Computed values

PbSi$_{4}$C$_{5}$ (space group R3m, No. 160), -2.4% (0001) biaxial strain by DFT-PBE -> energy relative to the unstrained structure 20.72 meV per atom, average in-plane stress (tensile positive) -12.12 GPa